When MoSe2 with 30% MoS2, doped with 10^19.5 cm⁻³ Nb, grown at 900 °C with anion share 1 and 10^−4 bar of hydrogen, annealed at 550 °C is calculated with VASP (PBEsol with hybrid band edges) (remark: hydrogen from H2 or its compound with the anion, whichever gives it the lower chemical potential; in holes, at the solubility limit), the log10 of the doping limit per cm³ is 19.63.

We ran HSE (33% exact exchange) defect energies in mass action on a crystal of GaSb with germanium doping of 10^19.7 per cm³, thermally annealed at 375 °C following 550 °C growth at anion share 0.22 under hydrogen at 10^−2.5 bar (remark: in holes, at the solubility limit) and found that its log10 of the doping limit per cm³ is 19.91.

When GaSb with Zn impurities at 10^20.1 cm⁻³, grown at 400 °C under conditions corresponding to 0.7 on a scale from anion-poor (0) to anion-rich (1) is calculated with VASP (PBEsol with hybrid band edges) (remark: in holes, at the solubility limit), the log10 of the doping limit per cm³ is 20.07.

We ran our DFT code (r2SCAN) on a solid solution of 30 mol% GaP in GaAs, Mg-doped at a level of 10^19.24 cm⁻³, grown under hydrogen (10^−2 bar, 1000 °C, anion share 0.8) and thermally annealed at 500 °C (remark: in holes, at the solubility limit) and found that its log10 of the doping limit per cm³ is 19.82.

We ran VASP (PBEsol with hybrid band edges) on a solid solution of 45 mol% GaAs in GaSb, Zn-doped at a level of 10^17.8 cm⁻³, grown under hydrogen (10^−1 bar, 450 °C, anion share 0.5) and thermally annealed at 450 °C (remark: in holes, at the solubility limit) and found that its log10 of the doping limit per cm³ is 19.64.

When GaSe with Be impurities at 10^17.5 cm⁻³, grown at 600 °C under conditions corresponding to 0 on a scale from anion-poor (0) to anion-rich (1) is calculated with our DFT code (r2SCAN) (remark: in holes, at the solubility limit), the log10 of the doping limit per cm³ is 16.44.

When CuAlO$_2$–CuGaO$_2$ alloy (50% CuGaO$_2$) doped with Mg to 10^19.9 cm⁻³, grown at 700 °C, anion share 0.6, copper share 1 and a hydrogen partial pressure of 10^−2 bar, with a post-growth anneal at 600 °C is calculated with our DFT code (r2SCAN) (remark: hydrogen from H2 or its compound with the anion, whichever gives it the lower chemical potential; in holes, at the solubility limit), the log10 of the doping limit per cm³ is 20.98.

When a crystal of ZnTe with arsenic doping of 10^18.3 per cm³, thermally annealed at 500 °C following 1000 °C growth at anion share 0.5 under hydrogen at 10^−1 bar is calculated with VASP (PBEsol) (remark: in holes, at the solubility limit), the log10 of the doping limit per cm³ is 20.22.